First-principles data

Q: What does r²SCAN give for O interstitial in a stack of monoclinic HfO2(010) between two TiN(001) electrodes with 7.5 more O per nm² (in the electrode, 2.4 Å from interface 1, 9.4×10¹³ cm⁻²) (remark: one site in one model; the defect moves or rebonds away from this site; includes a wider rearrangement of the stack; only its sign was checked against measurements)?
A: The ΔSBH for electrons (positive = increase in effective work function) is 0.02 eV.